DFT results

MgO by DFT (r2SCAN) => density 3.60 g/cm^3, formation energy with respect to competing phases -1570 meV per atom, cohesive energy Ec 5.25 eV/atom; vs lab value: density = 3.58 g/cm³ (periclase, 298 K), cohesive energy = 5.225 eV per atom
InCTe (P-6m2, no. 187) by r2SCAN+rVV10 => density 5.22 g/cm^3, formation energy with respect to competing phases 8 meV per atom, cohesive energy Ec 4.57 eV/atom